{"compound": "wurtzite OZn", "system": "Zn-site Ag complexed with the Zn vacancy, net spin 0 μB at charge -1 and 1 μB at charge -2", "method": "DD-r²SCAN", "ΔQ (-1/-2) [amu^½ Å]": 2.30, "maximum displacement of any atom between the q = -1 and q = -2 geometries [Å]": 0.26}
{"compound": "Pca2₁ ZrO2 with 6.25% Al on cation sites and 3.12% H on anion sites", "system": "stress-free, one quasi-random Zr30Al2O62H2 cell, uniform polarization reversal through the tetragonal structure", "method": "r²SCAN+rVV10", "V_TS per cation [Å3]": 33.72, "calculated bandgap (at the transition state) [eV]": 4.29}